Lu4Se3S [Pm-3m] | r²SCAN | DOS within ~0.4 eV of E_F: 0.411 states/eV per atom | highest Γ-point phonon frequency of the simulation cell: 236.1 cm-1 | alloy formation enthalpy from the Fm-3m parent compounds LuS and LuSe: 20.31 meV/atom
NbSi3C4 [P3m1], neutral carbon vacancy defect (v_C) (site 2 of 4), periodic cell with 32 atoms | PBEsol | DOS within ~0.4 eV of E_F: 0.320 states/eV per atom
alpha-SnO [P4/nmm], under +1.2% of biaxial strain in the (001) plane | rev-vdW-DF2 | DOS within ~0.4 eV of E_F: 0.030 states/eV per atom
KMo2AgC2 [P-6m2], neutral silver on the carbon site (Ag_C), periodic cell with 24 atoms | LDA | DOS within ~0.4 eV of E_F: 0.547 states/eV per atom
HfZrN2 [I4_1/amd] | PBEsol | DOS within ~0.4 eV of E_F: 0.309 states/eV per atom
Li2AuP [P6_3/mmc], zinc on the lithium site (Zn_Li), 1 in every 16 substituted | PBE | DOS within ~0.4 eV of E_F: 0.133 states/eV per atom
Ta3Nb4VC5N3 [Cm] | r2SCAN+SOC | DOS within ~0.4 eV of E_F: 0.562 states/eV per atom
PtHgSn [F-43m], Ga substituting for Pt, 1 in 8 | PBEsol | DOS within ~0.4 eV of E_F: 0.388 states/eV per atom
NiCu2Li [P4/mmm] | PBE | DOS within ~0.4 eV of E_F: 0.462 states/eV per atom
BiPd [P6_3/mmc] | PBE | DOS within ~0.4 eV of E_F: 0.505 states/eV per atom
lautite (CuAsS), neutral sulfur on the copper site (S_Cu), periodic cell with 24 atoms | r²SCAN | DOS within ~0.4 eV of E_F: 0.262 states/eV per atom
barium iron niobate (Ba2FeNbO6) [P4/mmm], fluorine on the oxygen site (F_O) (next to 1 Nb), 16.7% F doping | RPBE | DOS within ~0.4 eV of E_F: 0.244 states/eV per atom | near-E_F spin polarization: -56.95 % | net μ_spin per cell: 3.629 μB | maximum local spin moment: 3.070 μB